Calculations on PbOsF6 (R-3) with SevenNet-l3i5 (machine-learned potential) yield a stiffness matrix element C11 of 34.17 GPa, a stiffness matrix element C12 of 31.03 GPa, a stiffness matrix element C13 of 19.40 GPa, a stiffness matrix element C33 of 83.69 GPa and a stiffness matrix element C44 of -3.19 GPa.
Calculations on InGa6Sb7 (R3m, #160) with PET-OMat-S (machine-learned potential) yield a B0 of 42 GPa.
Calculations on AlB2N2Sb (P3m1, #156) with HSE06 (remark: doubtful: it includes the strain energy of another functional's geometry) yield a formation energy from the elements of 0.05 eV per atom.
With r²SCAN, we obtain for NaScSn2O6 (R3, #146) (remark: doubtful) an orientationally averaged effective hole mass (harmonic average) of 3.397 m_e.
Calculations on Mn5Ni (Amm2, #38) (+1% uniaxial strain parallel to [010]) with MEAM (force field) yield an average volume per atom of 12.3 A^3/atom.
With PBEsol, we obtain for SrAuAs (P-6m2, #187) an average volume per atom of 24.4 A^3/atom.
Calculations on CdMg2S2Se (R3m, #160) with PET-OMAD-S (machine-learned potential) yield a modulus of rigidity (Hill average) of 15.94 GPa, an aggregate Young's modulus Y (VRH) of 43.48 GPa, a stiffness matrix element C11 of 76.17 GPa, a stiffness matrix element C12 of 44.86 GPa, a stiffness matrix element C13 of 38.57 GPa and a stiffness matrix element C33 of 82.91 GPa.
With DD-PBE0, we obtain for Sr2C3 (Pnnm) a theoretical energy band gap of 2.24 eV.